{"formula": "a-InGaZnO (In:Ga:Zn = 1:4:1)", "case": "O atom (neighbours Ga at 1.82 Å (which has 4 O), Ga at 1.89 Å (4 O), Zn at 2.01 Å (5 O); 3.13 Å from the defect) at an O vacancy holding one H (charge +1; as H on metal; the missing O was bonded to 3 Ga; nearest metals Ga at 1.8 Å, Ga at 2.3 Å, Ga at 2.8 Å, Ga at 3.0 Å and Ga at 3.1 Å)", "xc": "HSE06 ΔSCF on r2SCAN geometries", "remark": "not checked against measurements; a learned potential made the glass; without the cell's charged background, about 0.2 eV higher per unit of positive charge", "O 1s XPS binding energy shift vs. the mean over O atoms in the defect-free film [eV]": -0.29}
{"formula": "tungsten carbide (W2C)", "sg": "P-31m, trigonal", "case": "vacancy-mediated ruthenium diffusion, W-substitutional, in a pair with V_W, rich limits at Δμi = 0 or zero vacancy formation energy, whichever is reached first, without other compounds", "xc": "RPBE on r2SCAN geometries", "remark": "the same calculation in r2SCAN missed its lab check; diffusion in real samples may be far faster", "diffusion activation energy at the equilibrium vacancy concentration under W-rich conditions [eV]": 3.94, "diffusion activation energy at the equilibrium vacancy concentration under C-rich conditions [eV]": 3.89}